r²SCAN+rVV10 run on BaLaI4 (barium lanthanum iodide) in C2/c finished: lightness in the CIE L*a*b* color space = 42, redness (a*) = 3, color parameter b* = 0.00, chroma C* = 3
r²SCAN run on Sc2CrRu5B2 (scandium chromium ruthenium boride) in P4/mbm finished: lightness in the CIE L*a*b* color space = 81, redness (a*) = 0.00, color parameter b* = 3, chroma C* = 3
r²SCAN run on intermetallic Mg8Ir2Pd in Immm finished: lightness in the CIE L*a*b* color space = 82, redness (a*) = -1, color parameter b* = 7, chroma C* = 7
r²SCAN run on MgAu14Zn in P4/mmm finished: lightness in the CIE L*a*b* color space = 86, redness (a*) = 12, color parameter b* = 24, chroma C* = 27